Simulation summary

r²SCAN gives BeMg$_{3}$S$_{2}$SeTe [Cm, No. 8] a wavenumber of the lowest-lying optical phonon at the Brillouin zone centre (negative if imaginary) of 65.41 cm-1, an average high-frequency dielectric constant of 4.578 and a polarization-averaged long-wavelength refractive index of 2.139.
r²SCAN gives HgMgSe$_{3}$Zn [Cm, No. 8] a wavenumber of the lowest-lying optical phonon at the Brillouin zone centre (negative if imaginary) of 33.25 cm-1.
r²SCAN predicts that ScGe2 [Cmcm] (+2.4% uniaxial strain along [001]) has a wavenumber of the lowest-lying optical phonon at the Brillouin zone centre (negative if imaginary) of 83.04 cm-1.
r²SCAN gives AsCd$_{2}$I [I$\bar{4}$2d, No. 122] a wavenumber of the lowest-lying optical phonon at the Brillouin zone centre (negative if imaginary) of 27.16 cm-1.